First-principles data

1. wurtzite gallium mononitride (P6_3mc), Zn atom occupying a Ga lattice site adjacent to a Zn atom occupying a Ga lattice site, charge -1, spin 1/2, about Cs symmetry, nucleus: Ga with 4 N at 1.92 to 1.95 Å, 1.92 Å from the atom with the most spin: HSE06 ⁶⁹Ga nuclear quadrupole coupling eQV_zz/h -5.32 MHz, asymmetry parameter η 0.47, net spin within the atom's Voronoi cell -0.005 electrons, s-projected spin magnetization within the atom's PAW sphere -0.005 electrons, l = 1 component of the spin population in the atom's PAW sphere -0.010 electrons, d contribution to the site's PAW-sphere spin magnetisation 0.008 electrons
2. beta-Ga2O3 (C2/m), Rh on Ga's site, charge +1, spin 1/2, on the Ga site with 6 O at a mean 2.00 Å, about Cs symmetry, nucleus: Ga with 6 O at 1.92 to 2.10 Å, 3.08 Å from the atom with the most spin, mean of 2 alike: HSE06 ⁶⁹Ga nuclear quadrupole coupling eQV_zz/h 12.5 MHz, asymmetry parameter η 0.09, net spin within the atom's Voronoi cell -0.001 electrons